Formula, Symmetry, Functional, Valence band maximum below the vacuum level [eV]
(010) YWO4 surface, Cmmm, r²SCAN, 4.3